Calculated properties

RPBE//r2SCAN+rVV10 gives the reaction O-Sn(NMe2)(OH)2* + H2O → O-Sn(OH)3* + HNMe2 (co-reactant's ligand exchange; following O-H* + Sn(NMe2)4 → O-Sn(NMe2)3* + HNMe2 and then O-Sn(NMe2)3* + H2O → O-Sn(NMe2)2(OH)* + HNMe2 and then O-Sn(NMe2)2(OH)* + H2O → O-Sn(NMe2)(OH)2* + HNMe2; the grafted Sn is bonded to one O of the surface) on α-cristobalite SiO2(101) at a hydroxyl coverage of 4.9 nm⁻² (one OH per silanol Si) (slab area 1.63 nm² per cell) (remark: not checked against measurements) an adsorption energy before reaction (negative if bound) of -0.17 eV, a reaction energy (from the separated reactants to the separated products) of -0.24 eV, a reaction energy (from the separated reactants to the adsorbed products, before desorption) of -0.72 eV and a desorption energy of the gaseous product of 0.48 eV.
rev-vdW-DF2//r2SCAN+rVV10 predicts that the etch step (*Ge)2(*GeF)GeF + H2O(g) → (*Ge)2GeF(OH) + *GeHF (H2O breaking the Ge-Ge dimer bond) on F/Ge(100)-(2×1) with F-Ge-Ge-F dimers (supercell cross-section 1.28 nm²) (remark: not checked against measurements) has an adsorption energy before reaction (negative if bound) of -0.63 eV and a reaction energy (from the separated reactants to the product) of -0.60 eV.
r2SCAN+rVV10 gives the etch step (*Si)Si(OH)3 + H(g) → *Si• + SiH(OH)3(g) (H• breaking the last Si-Si back bond) on H-Si(111) surface with each top Si atom singly terminated (supercell cross-section 1.15 nm²) (remark: not checked against measurements) an adsorption energy before reaction (negative if bound) of -0.08 eV, a reaction energy (from the separated reactants to the separated products) of -0.96 eV, a reaction energy (from the separated reactants to the adsorbed products, before desorption) of -1.32 eV and a desorption energy of the gaseous product of 0.36 eV.